{"compound": "W adatom on WSi2(101) (C11b, Si termination)", "system": "most stable termination, unreconstructed", "method": "RPBE", "remark": "the same calculation in r2SCAN missed its lab check on pure metals' adatoms; a lower path may exist; uses lower magnetic states in which it wasn't relaxed; this ideal face wouldn't be stable in equilibrium; may not be converged with the cell's size", "effective diffusion barrier across [010], formation energy plus migration barrier, stoichiometric crystal at 300 °C [eV]": 3.96}
{"compound": "Mo adatom on MoSi2(112) (C11b, Si termination)", "system": "top atoms rearranged into the most stable geometry found in the bulk-terminated surface cell", "method": "RPBE", "remark": "the same calculation in r2SCAN missed its lab check on pure metals' adatoms; a lower path may exist; may depend on the cell's size; uses lower magnetic states in which it wasn't relaxed; this form of the face wouldn't be stable in equilibrium; may not be converged with the cell's size", "diffusion activation energy Q = E_f + E_m along [11-1], stoichiometric crystal at 300 °C [eV]": 3.40, "effective diffusion barrier across [11-1], formation energy plus migration barrier, stoichiometric crystal at 300 °C [eV]": 3.49}